DFT results

cubic Mn3Pt(111) slab (space group Pm-3m), 8.3 Å film; DFT (r2SCAN); total magnetic moment per atom 2.6 μB/atom